Calculated properties

At the LC-ωPBE-D3(BJ)/SMD//B3LYP-D4 level, the aqueous cleavage of the Si-N bond of Si(OPO(OH)2)(OH)2-NHSiH3 (a cluster model of nitride in phosphoric acid) by HF with H3O⁺ (3 further explicit waters, etchant at 1 mol/L, its parts already together, associative path) (remark: this method missed its lab check) shows a Gibbs free energy of the reactant complex relative to the separated reactants at 25 °C of 0.3 kJ mol⁻¹, a ΔG at 25 °C from the separated reactants to the first transition state (Si–F bond formation with hydrogen transfer) of 7.2 kJ mol⁻¹, a ΔG(separated reactants → intermediate adduct) at 25 °C of -43.1 kJ mol⁻¹, a Gibbs free energy change ΔG on going from the separated reactants to the second TS (Si–N scission) at 25 °C of -21.4 kJ mol⁻¹ and a free energy of the product complex with respect to the isolated reactants at 25 °C of -86.1 kJ mol⁻¹.
At the r²SCAN + Landauer transport level, the Σ9 (221)[1-10] symmetric tilt grain boundary in CsCl-type RuAl (remark: this method missed its lab check on pure metals' clean boundaries) shows an areal resistance of 0.839 fΩ m², an average electron reflection coefficient of 53.6 % and a Landauer conductance per unit cross-sectional area of 0.6392 ×10¹⁵ S/m².
According to transition-state theory on ωB97M-V//r²SCAN+rVV10, the reaction O-H* + SiMe3(NMe2) → O-SiMe3* + HNMe2 (SiMe3(NMe2) = (dimethylamino)trimethylsilane) on amorphous SiO2 surface with an OH density of 4.1 nm⁻² (1.45 nm² cell, gas at 10 Pa) (remark: r2SCAN+rVV10 missed its lab check on sticking probabilities; one patch of a glass that a learned potential made; the saddle may be that of another motion; the slab has a lower form) has a common logarithm of the net per-site reaction rate in s⁻¹ at 150 °C, competition from other reactions ignored of 1.6, a common logarithm of the net per-site reaction rate in s⁻¹ at 250 °C, competition from other reactions ignored of 0.7, a common logarithm of the net per-site reaction rate in s⁻¹ at 350 °C, competition from other reactions ignored of 0.1 and a common logarithm of the net per-site reaction rate in s⁻¹ at 450 °C, competition from other reactions ignored of -0.3.
At the a mean-field microkinetic model on RPBE//rev-vdW-DF2 (worse than guessing on published processes) level, thermal ALD of TiSi2 on Si-terminated C54-TiSi2(111) from Ti(N(CH3)2)4, then SiH4, then H2 (doses: 10 Pa for 2 s then 100 Pa for 10 s then 100 Pa for 10 s, with 5 s purges) (remark: this model missed its lab check; growth from the precursor alone may be false; the model has no sink for the precursor's carbon, so any that stays limits growth; saturation is unsure, as dense layers rebuild the surface; no growth of TiSi2; that may be false, as this functional puts deposition too far uphill) shows a net Si GPC at 100 °C of 0.00 atoms/nm², a net Ti GPC at 100 °C of 0.00 atoms/nm², a net Si GPC at 200 °C of 0.00 atoms/nm², a net Ti GPC at 200 °C of 0.00 atoms/nm², a net Si GPC at 300 °C of 0.00 atoms/nm² and a net Ti GPC at 300 °C of 0.00 atoms/nm².